First-principles data

With HSE, we obtain for TaIr$_2$Cu in I4/mmm, #139 a density of states N(E) averaged over approximately E$_F$ ± 0.4 eV of 0.365 states/eV per atom.
Calculations on a substitutional Zn impurity at the Mg site in Ca$_2$Mg$_3$Pd in R$\bar{3}$m, #166 (with 8.33% zinc) with r²SCAN+rVV10 yield a density of states N(E) averaged over approximately E$_F$ ± 0.4 eV of 0.582 states/eV per atom.